{"formula": "clean Cu(111)", "case": "RuO4 adsorbed on a full inhibitor layer of thiophene (bound by thiophene → C4H3S* + ½ H2; 4.7 per nm²), less one molecule per cell,, A = 1.48 nm² per cell", "xc": "transition-state theory on r²SCAN+rVV10", "remark": "not checked against measurements; with estimated vibrations", "activation energy for molecular desorption from the Arrhenius equation at 250 °C [eV]": 3.68, "base-10 logarithm of the Arrhenius A factor for non-dissociative desorption in s⁻¹ at 250 °C": 17.0, "150 °C rate constant for desorption as the intact molecule, as log10(k/s⁻¹)": -26.9, "250 °C rate constant for desorption as the intact molecule, as log10(k/s⁻¹)": -18.5, "350 °C rate constant for desorption as the intact molecule, as log10(k/s⁻¹)": -12.8}
{"formula": "amorphous WO3 with a surface OH density of 4.1 per nm², a proxy for native tungsten oxide, with the product of O-H* + MoO2Br2 → O-MoO2Br* + HBr in place", "case": "H2 adsorbed, A = 1.46 nm² per cell", "xc": "transition-state theory on ωB97M-V//r²SCAN+rVV10", "remark": "not checked against measurements; one patch of a glass that a learned potential made", "activation energy for molecular desorption from the Arrhenius equation at 250 °C [eV]": 0.03, "150 °C rate constant for desorption as the intact molecule, as log10(k/s⁻¹)": 12.2, "250 °C rate constant for desorption as the intact molecule, as log10(k/s⁻¹)": 12.3, "350 °C rate constant for desorption as the intact molecule, as log10(k/s⁻¹)": 12.3, "450 °C rate constant for desorption as the intact molecule, as log10(k/s⁻¹)": 12.3}
{"formula": "aminated monoclinic HfO2(001), with 3.8 bridging NH2 and 3.8 bridging OH per nm²", "case": "bis(ethylcyclopentadienyl)ruthenium adsorbed, 1.06 nm² cell", "xc": "transition-state theory on HSE06-D3(BJ)//r²SCAN+rVV10", "remark": "not checked against measurements; crowded by its periodic images; the slab has a lower form", "activation energy for molecular desorption from the Arrhenius equation at 250 °C [eV]": 1.09, "150 °C rate constant for desorption as the intact molecule, as log10(k/s⁻¹)": 4.8, "250 °C rate constant for desorption as the intact molecule, as log10(k/s⁻¹)": 7.4, "350 °C rate constant for desorption as the intact molecule, as log10(k/s⁻¹)": 9.0, "450 °C rate constant for desorption as the intact molecule, as log10(k/s⁻¹)": 10.2}
{"formula": "TiN(111), with a full layer of NH in the places of the next N", "case": "tetrakis(tert-butoxo)hafnium adsorbed, 1.47 nm² cell", "xc": "transition-state theory on r²SCAN+rVV10", "remark": "not checked against measurements", "activation energy for molecular desorption from the Arrhenius equation at 250 °C [eV]": 0.96, "base-10 logarithm of the Arrhenius A factor for non-dissociative desorption in s⁻¹ at 250 °C": 19.9, "150 °C rate constant for desorption as the intact molecule, as log10(k/s⁻¹)": 8.4, "250 °C rate constant for desorption as the intact molecule, as log10(k/s⁻¹)": 10.6, "350 °C rate constant for desorption as the intact molecule, as log10(k/s⁻¹)": 12.1, "450 °C rate constant for desorption as the intact molecule, as log10(k/s⁻¹)": 13.1}
{"formula": "clean Rh(111)", "case": "MoCl5 adsorbed on a full inhibitor layer of butanethiol (bound by BuSH → C4H9S* + ½ H2; 7.0 per nm²), less one molecule per cell,, A = 0.99 nm² per cell", "xc": "transition-state theory on r²SCAN+rVV10", "remark": "not checked against measurements; each molecule is taken to wait as the bound ion; r2SCAN+rVV10's magnetism here may be an artefact; the adsorbed precursor is ionized, so this holds only at about one per cell; the reference layer relaxed to a lower form; with estimated vibrations", "activation energy for molecular desorption from the Arrhenius equation at 400 °C [eV]": 1.26, "base-10 logarithm of the Arrhenius A factor for non-dissociative desorption in s⁻¹ at 400 °C": 16.8, "250 °C rate constant for desorption as the intact molecule, as log10(k/s⁻¹)": 4.7, "400 °C rate constant for desorption as the intact molecule, as log10(k/s⁻¹)": 7.5, "550 °C rate constant for desorption as the intact molecule, as log10(k/s⁻¹)": 9.1}
{"formula": "amorphous Al2O3 surface with an OH density of 7.2 nm⁻²", "case": "MoCl5 adsorbed on a full inhibitor layer of FC6H4NH2 (bound by FC6H4NH2 + OH* → C6H5NF* + H2O; 3.6 per nm²), A = 1.11 nm² per cell", "xc": "transition-state theory on HSE06-D3(BJ)//r²SCAN+rVV10", "remark": "not checked against measurements; one patch of a glass that a learned potential made; the adsorbed precursor is ionized, so this holds only at about one per cell; the slab has a lower form; with estimated vibrations", "activation energy for molecular desorption from the Arrhenius equation at 400 °C [eV]": 1.25, "250 °C rate constant for desorption as the intact molecule, as log10(k/s⁻¹)": 4.5, "400 °C rate constant for desorption as the intact molecule, as log10(k/s⁻¹)": 7.2, "550 °C rate constant for desorption as the intact molecule, as log10(k/s⁻¹)": 8.9}
{"formula": "bare cubic TaN(100), distorted", "case": "HfCl4 adsorbed on a full inhibitor layer of bis(dimethylamino)dimethylsilane (bound by SiMe2(NMe2)2 → SiC4H12N* + C2H6N*; 1.3 per nm²), 1.54 nm² cell", "xc": "transition-state theory on r²SCAN+rVV10", "remark": "not checked against measurements; its electronic state is in doubt; the ideal slab's distortion is peculiar to this cell; with estimated vibrations", "activation energy for molecular desorption from the Arrhenius equation at 250 °C [eV]": 1.70, "base-10 logarithm of the Arrhenius A factor for non-dissociative desorption in s⁻¹ at 250 °C": 18.0, "150 °C rate constant for desorption as the intact molecule, as log10(k/s⁻¹)": -2.3, "250 °C rate constant for desorption as the intact molecule, as log10(k/s⁻¹)": 1.6, "350 °C rate constant for desorption as the intact molecule, as log10(k/s⁻¹)": 4.2}
{"formula": "amorphous SiO2 with 4.1 OH per nm²", "case": "trimethylgallium adsorbed on a full inhibitor layer of (dimethylamino)trimethylsilane (bound by SiMe3(NMe2) + H* → SiC3H9* + C2H7N; 2.8 per nm²), 1.45 nm² cell", "xc": "transition-state theory on optB88-vdW//r²SCAN+rVV10", "remark": "not checked against measurements; one patch of a glass that a learned potential made; the slab has a lower form; with estimated vibrations", "activation energy for molecular desorption from the Arrhenius equation at 250 °C [eV]": 0.57, "150 °C rate constant for desorption as the intact molecule, as log10(k/s⁻¹)": 9.3, "250 °C rate constant for desorption as the intact molecule, as log10(k/s⁻¹)": 10.6, "350 °C rate constant for desorption as the intact molecule, as log10(k/s⁻¹)": 11.5}
{"formula": "clean Ru(0001)", "case": "bis(ethylcyclopentadienyl)ruthenium adsorbed on a full inhibitor layer of (diethylamino)trimethylsilane (bound by SiMe3(NEt2) → SiC7H18N* + ½ H2; 1.9 per nm²), A = 1.57 nm² per cell", "xc": "transition-state theory on r²SCAN+rVV10", "remark": "not checked against measurements; with estimated vibrations", "activation energy for molecular desorption from the Arrhenius equation at 250 °C [eV]": 0.55, "base-10 logarithm of the Arrhenius A factor for non-dissociative desorption in s⁻¹ at 250 °C": 18.2, "150 °C rate constant for desorption as the intact molecule, as log10(k/s⁻¹)": 11.7, "250 °C rate constant for desorption as the intact molecule, as log10(k/s⁻¹)": 13.0}
{"formula": "AlN(0001), with NH2 on three in four of the top Al atoms and NH3 on the rest, carrying the product of N-H* + Ru(EtCp)(dmpd) → N-Ru(EtCp)* + Hdmpd", "case": "H2 adsorbed, 1.00 nm² cell", "xc": "transition-state theory on rev-vdW-DF2//r²SCAN+rVV10", "remark": "not checked against measurements; the polar slab has an unscreened field; the precursor's own reaction is doubtful", "activation energy for molecular desorption from the Arrhenius equation at 250 °C [eV]": 0.04, "150 °C rate constant for desorption as the intact molecule, as log10(k/s⁻¹)": 11.5, "250 °C rate constant for desorption as the intact molecule, as log10(k/s⁻¹)": 11.6, "350 °C rate constant for desorption as the intact molecule, as log10(k/s⁻¹)": 11.6, "450 °C rate constant for desorption as the intact molecule, as log10(k/s⁻¹)": 11.7}
{"formula": "clean W(110)", "case": "dichlorobis(cyclopentadienyl)hafnium adsorbed on a full inhibitor layer of aniline (bound by aniline → C6H6N* + ½ H2; 2.7 per nm²), A = 1.48 nm² per cell", "xc": "transition-state theory on r²SCAN+rVV10", "remark": "not checked against measurements; with estimated vibrations", "activation energy for molecular desorption from the Arrhenius equation at 250 °C [eV]": 0.81, "base-10 logarithm of the Arrhenius A factor for non-dissociative desorption in s⁻¹ at 250 °C": 17.6, "150 °C rate constant for desorption as the intact molecule, as log10(k/s⁻¹)": 8.0, "250 °C rate constant for desorption as the intact molecule, as log10(k/s⁻¹)": 9.8, "350 °C rate constant for desorption as the intact molecule, as log10(k/s⁻¹)": 11.1}
{"formula": "clean Co(0001)", "case": "bis(ethylcyclopentadienyl)ruthenium adsorbed on a full inhibitor layer of trimethoxy(propyl)silane (bound by Si(nPr)(OMe)3 → SiC6H15O3* + ½ H2; 1.4 per nm²), less one molecule per cell,, A = 1.47 nm² per cell", "xc": "transition-state theory on rev-vdW-DF2//r²SCAN+rVV10", "remark": "not checked against measurements; with estimated vibrations", "activation energy for molecular desorption from the Arrhenius equation at 250 °C [eV]": 1.12, "150 °C rate constant for desorption as the intact molecule, as log10(k/s⁻¹)": 4.8, "250 °C rate constant for desorption as the intact molecule, as log10(k/s⁻¹)": 7.4, "350 °C rate constant for desorption as the intact molecule, as log10(k/s⁻¹)": 9.1}